* La3CS2 (space group Fddd, orthorhombic): r2SCAN (remark: metallic, and in good metals electrons carry most of the heat) ratio of bulk to shear moduli (K/G) 1.76, longitudinal elastic wave velocity (vl) 5.22 km/s, shear wave velocity 2.97 km/s, average sound speed v_avg 3.30 km/s, Debye characteristic temperature 340 K, κL,min 0.74 W/(m·K)